Calculated properties

| Crystal | Symmetry | Method | Result |
|---|---|---|---|
| Nb2Mn3Au | P63/mmc | PET-OMat-S (machine-learned potential) | elastic constant C44 64.19 GPa; Poisson's ratio (Hill average) 0.330; longitudinal speed of sound in a polycrystal 5.080 km/s; transverse speed of sound in a polycrystal 2.557 km/s; elastic Debye temperature 350.6 K |
| tetragonal SnGeSe | #129 | PBEsol | density of states within about 0.2 eV of the Fermi level 0.319 states/eV per atom |